Simulation summary

Within HSE06, oxygen vacancy in amorphous InGaZnO4 (cooling rate 270 K/ps) (mean over 4 sites with 2 In + 1 Ga around the O site) (remark: a learned potential made the glass; probably too shallow; leaves out levels buried in the valence band; some of its traps are shallow in r2SCAN, and may ionise in a larger cell) is found to have a filled Kohn-Sham defect level relative to the conduction band minimum, charge 0 of -1.60 eV.